DFT results

FeCo2Pd2 in C2/m, monoclinic by PET-OMat-S (machine-learned potential) -> compression modulus 164 GPa
PtPdGe2 in Pmn2_1, orthorhombic by PET-MAD-S 1.6 (machine-learned potential) -> compression modulus 130 GPa
Al3GaAs2Sb2 in Pmm2, orthorhombic by PET-MAD-S 1.6 (machine-learned potential) -> compression modulus 58 GPa
Cs2PdPt2S4 in C2/m by DFT-PBEsol -> compression modulus 24 GPa
InAlN2 in P3m1, trigonal by PET-OMat-S (machine-learned potential) -> compression modulus 148 GPa
Ti2TaPd3SiGe2 in Pm, monoclinic by SevenNet-0 (machine-learned potential) -> compression modulus 149 GPa
TbYZr2Ru4Cu4 in P3m1, trigonal by PET-OMat-S (machine-learned potential) -> compression modulus 128 GPa
ScGaAl6N8 in P1, triclinic by PET-OMAD-S (machine-learned potential) -> compression modulus 187 GPa
Cd3Hg3Se5Te in P3m1, trigonal by PET-OMAD-S (machine-learned potential) -> compression modulus 48 GPa
ZnO in F-43m by AM05 -> compression modulus 141 GPa; vs experiment: ZnO (zincite, P63mc): bulk modulus = 139.4 GPa (polycrystal, 298 K, adiabatic, 99% dense, ultrasonic interferometry)
Sn3Si5 in P-43m, cubic by DFT-PBEsol -> compression modulus 67 GPa
scandium niobate (ScNbO4) in C2/c, monoclinic by MACE-MPA-0 (machine-learned potential) -> compression modulus 142 GPa